Calculated properties

According to r2SCAN+rVV10, the band of the symmetric C-H stretch of CH3 bonded to C (2 modes per cell) at the reacting site after the step Ru(dmbd)(CO)3 → Ru(dmbd)(CO)2* + CO (dmbd = 2,3-dimethylbutadiene) on hydroxylated (0001) surface of α-Al2O3 at a bridging OH coverage of 15.3 nm⁻² (computational cell 1.4 nm² in area) (remark: not checked against measurements; the product may have lower forms) has an IR band intensity per simulation cell (electric field along the surface normal) of 31 km/mol.
At the r2SCAN with half a core hole level, an O atom (neighbours Zn at 1.94 Å (which has 4 O), In at 2.15 Å (6 O), In at 2.19 Å (6 O), In at 2.42 Å (6 O)) in amorphous oxide of In and Zn in the atomic ratio 2:1 (defect-free, melt-quenched sample 1, broadened by 1 eV, energy scale aligned to the experimental peak of ZnO) (remark: such values missed their lab check; a learned potential made the glass) shows an O K-edge absorption threshold (taken at a cross-section of 0.25 Mb) of 531.59 eV, a centre of gravity of the oxygen K-edge X-ray absorption spectrum over 528–548 eV of 538.12 eV, a X-ray absorption peak energy Ep (O K edge, 1st of 3 peaks) of 533.4 eV, an E_peak (O K-edge XAS, 2nd of 3 peaks) of 537.1 eV and an energy of the 3rd of 3 peaks in the O K-edge XAS spectrum of 546.0 eV.
At the LAK ΔSCF on r2SCAN geometries level, an O atom (neighbours Zn at 1.98 Å (which has 4 O), Zn at 2.05 Å (4 O), Zn at 2.09 Å (5 O), In at 2.33 Å (5 O)) in amorphous oxide of In and Zn in the atomic ratio 1:2 (pristine structure from quench run 5) (remark: not checked against measurements; a learned potential made the glass) shows a core-electron binding energy shift ΔCEBE of O 1s from the O mean in the defect-free film of -0.37 eV.
At the ωB97X-D3(BJ) level, the transition state of the gas-phase protolysis MgCp2 + HI → MgCpI + CpH (singlet-state reaction) shows an unsigned imaginary frequency νi of 141 cm⁻¹ and a Hirshfeld group charge Q of the atoms originating from the first reactant of -0.01 e.
According to HSE06 on r2SCAN geometries, an O atom (bonded to 2 In and 1 Zn; 3.69 Å from the defect) at an O vacancy holding one H (charge -1; as H on metal; the missing O was bonded to 3 In; nearest metals In at 2.1 Å, In at 2.2 Å, In at 2.3 Å, Zn at 3.1 Å and Zn at 3.2 Å) in amorphous oxide of In and Zn in the atomic ratio 1:1 (remark: such values missed their lab check; a learned potential made the glass; it may ionize in a larger cell; metals trap two of the electrons, and in HSE06 such forms are almost never as stable as charge +1) has a C_Q(¹⁷O) of 5.17 MHz.
According to RPBE//r2SCAN+rVV10, the removal of one surface atom as Rh(g) on bare Rh(111) following bromine adsorption, 5.4 × 10¹⁴ cm⁻² Br added (periodic surface cell, 0.75 nm² in area) (remark: not checked against measurements; an upper bound; r2SCAN+rVV10's magnetism here may be an artefact) has a minimum removal energy over the sites sampled, any ligands coming from the surface of 5.57 eV.
According to r2SCAN + transition-state theory with a kT/h prefactor, an O vacancy close to the SiO2/Si0.5Ge0.5(001) interface, with unstrained Si0.5Ge0.5 (0.1 Å into the Si0.5Ge0.5 from interface 1, total charge 0, reaction: Si-Si + H2 → Si-H + H-Si) (remark: one path at one site in one model; the reactants have a lower arrangement; not checked against measurements) has a log10(kf/s⁻¹) with zero-point energy correction at 125 °C of -4.5 and a log10(kf/s⁻¹) with zero-point energy correction at 400 °C of 2.9.
At the RPBE on rescaled r2SCAN geometries level, an additional O atom in a-ZrB2 (one cell, deepest site, neighbors: Zr (2.07 Å), Zr (2.08 Å), Zr (2.08 Å), Zr (2.10 Å), ZPE excluded) (remark: not checked against measurements; a cell of the glass isn't fully settled; a learned potential made the glass) shows a solution energy per atom at the most stable site relative to triplet O2 gas of -3.28 eV.
At the RPBE//r2SCAN+rVV10 level, the ligand transfer F* + BCl3 → Cl* + BFCl2, which hands Cl to a top Sc atom (originally bonded to 5 F; already with 1 Cl in place of as many F) on ScF3(100) at its fivefold site (1.62 nm² cell) (remark: r2SCAN+rVV10 missed its lab check on barriers; a higher saddle may lie on the way; a lower path may exist; other bonds change too; the barrier may be largely the molecule's release from another site; the product has a lower form; the saddle covers only part of the step; the saddle may be that of another motion) shows a largest cumulative energy rise from any state to a later one on the reaction and desorption pathway of 1.01 eV.
According to DFT (r2SCAN), zb-ZnO:Si with Si on 4.17% of cation sites and compensating cation vacancies on 4.17% (zero pressure, one Zn44Si2O48 SQS) (remark: not checked against measurements) has a lattice constant a of 4.539 Å.
At the ωB97M-V//r2SCAN+rVV10 level, the reaction O-H* + TiBr4 → O-TiBr3* + HBr (first ligand exchange) on hydroxylated TiO2 (anatase) (001), 4.7 terminal OH/nm^2 (slab model with a 1.28 nm² lateral cell) (remark: not checked against measurements) shows a reaction energy with both reactants and products at infinite separation of -0.20 eV, a reaction energy at the most stable site found, from separated reactants to separated products of -0.61 eV, an energy change from separated reactants to products still adsorbed on the surface of -0.31 eV and a ΔE_des of the gaseous product of 0.11 eV.
At the r2SCAN+rVV10 + harmonic transition-state theory on rescaled r2SCAN geometries and vibrations level, I migration by the interstitial mechanism in NiSi (space group Pnma) (at rest I takes a site of Si and pushes that atom out, in the fastest direction, along [010], under 1 bar of I2, as if the solution stayed dilute and no compound formed) (remark: not checked against measurements; the lowest interstitial has a host atom off its site, which may take a high barrier to reach; the small cell strains the interstitial, raising its energy; the small cell strains the saddle, raising its energy; one saddle of the network is mostly a move of host atoms, with an assumed prefactor) shows a base-10 logarithm of the permeability in atoms per meter per second at 100 °C of -104.1, a base-10 logarithm of the permeability in atoms per meter per second at 400 °C of -50.0 and a base-10 logarithm of the permeability in atoms per meter per second at 800 °C of -24.9.